Computed values

[rev-vdW-DF2] dissociation of adsorbed WHBr into adsorbed WBr and H on W(110): W-H distance in the transition state (breaking bond) = 2.88 Å, magnitude of the transition state's imaginary frequency (rigid slab) = 683 cm-1, net Bader charge on the adsorbate in the transition state = -0.57 e, zero-point correction to the forward barrier = -0.06 eV